L11 NiCu | optB88-vdW | mean atomic volume: 11 Å3/atom
trigonal ordered Mg0.5Zn0.5O [#156], gallium-for-zinc substitution (site 2 of 2), Ga doping level: 12.5% | DFT-PBE | calculated widest DOS gap near the Fermi level EF: 1.526 eV | calculated energy of the lowest unoccupied state relative to the highest occupied state: 0.000 eV [experiment: Mg0.5Zn0.5O (alloy): band gap = 4.5 eV (film)]
rhombohedral ordered Ge0.5Si2.5N4 [#166], oxygen-for-nitrogen substitution (next to 4 Si), 1 out of 16 | DFT-PBEsol | substitution energy E_sub: -0.3 eV
D019 MoCo3(0001), thickness t = 6.1 Å | DFT-r2SCAN (remark: doubtful) | magnetic moment per atom: 0.6 Bohr magnetons per atom